When C8H14Cl2N10 (P-1) is calculated with r2SCAN+rVV10, the mean Bader basin volume (C) is 8.5 Å³, the mean Bader basin volume (H) is 3.5 Å³, the mean Bader basin volume (N) is 13.2 Å³ and the mean Bader basin volume (Cl) is 32.0 Å³.
We ran r²SCAN on K6CdO4 (P63mc, #186) and found that its electron mass (in the ab plane) is 0.44 m_e and its electron mass (along c) is 0.47 m_e.
We ran r²SCAN on CrRu3P2 (Pmc21, #26) and found that its density is 8.76 g/cm³.
When Cs2LiAmI6 (Fm-3m, #225) is calculated with HSE06, the computed band gap is 1.58 eV.
When RbK2AgF4 (Cmcm, #63) is calculated with r2SCAN shifted to the HSE06 gap, the refractive index at 589 nm (along a) is 1.48, the refractive index at 589 nm (along b) is 1.48 and the refractive index at 589 nm (along c) is 1.47.
When LiTlCdSe3 (Cm, #8) is calculated with r2SCAN+rVV10, the formation energy is -0.72 eV/atom.
We ran r2SCAN+U+rVV10 on Bi3Mn4O12(NO3) (bismuth manganese oxynitrate) (P312, #149) and found that its mean electron effective mass is 6.80 m_e.
When MoP3O9 (molybdenum(III) metaphosphate) (Cc, #9) is calculated with r2SCAN+U, the elastic constant (C11) is 106 GPa, the elastic constant (C12) is 35.3 GPa, the elastic constant (C13) is 20.8 GPa, the elastic constant (C22) is 108 GPa, the elastic constant (C23) is 43.0 GPa and the elastic constant (C33) is 73.7 GPa.
When Li4Al3Ge3O12I (P-43n) is calculated with r²SCAN, the distance to the next valence band is 0.00 eV.
We ran HSE06 on AgCrZrS4 (P2, #3) and found that its computed least direct gap is 1.84 eV.
We ran r²SCAN on La3Ni2Ge4 (C2/m) and found that its colour CIELAB (L*) is 71, its colour CIELAB (a*) is 0.00, its colour CIELAB (b*) is -2 and its colour CIELAB (C*) is 2.
We ran r2SCAN+U on HgMnTeO6 (P312, #149) and found that its electron density of states mass is 0.23 m_e, its effective density of conduction states at 300 K is 2.7e+18 per cm³, its distance to the next conduction band of its spin is 1.20 eV, its distance to the conduction bottom of the other spin is 0.17 eV, its hole mass is 1.6 m_e and its hole density of states mass is 2.5 m_e.
We ran r2SCAN+U on Tl3CuMn2Cl9 (C2/m) and found that its mean electron effective mass is 0.73 m_e.
We ran r²SCAN on WPd9Zn2 (P4/mmm) (remark: metallic, and in good metals electrons carry most of the heat) and found that its bulk over shear modulus is 2.73, its longitudinal sound speed is 4.77 km/s, its transverse sound speed is 2.37 km/s, its mean sound speed is 2.66 km/s, its Debye temperature is 323 K and its minimum lattice thermal conductivity is 0.88 W/(m K).
When Cs3BiO4 (Imm2) is calculated with r2SCAN+rVV10 shifted to the HSE06 gap, the refractive index at long wavelengths is 1.79, the electronic permittivity is 3.21, the refractive index at 589 nm is 1.85, the birefringence at long wavelengths is 0.036, the birefringence at 589 nm is 0.043 and the Abbe number is 18.
When La3MgO (Cmmm) is calculated with r2SCAN+rVV10, the electrons per atom (filled shells, La 5d) is 2.2, the band centre from the Fermi level (filled shells, La 5d) is -1.24 eV, the electrons per atom (filled shells, La 4f) is 0.1, the band centre from the Fermi level (filled shells, La 4f) is -1.90 eV, the electrons per atom (filled shells, O 2p) is 4.7 and the band centre from the Fermi level (filled shells, O 2p) is -5.27 eV.